First-principles data

RPBE predicts that iron cluster containing 4 atoms, supported on cobalt(0001) (most stable three-dimensional or standing geometry) has a minimum intra-cluster Fe-Fe bond length of 2.32 Å, a shortest adsorbate–Co(surface) distance of 2.41 Å, a total Bader charge of the cluster of 0.57 e, a net spin magnetization of the cluster by Hirshfeld partitioning of 12.0 μB and a cluster adhesion energy referenced to the unrelaxed gas-phase cluster in its supported shape (positive means bound) of 6.59 eV.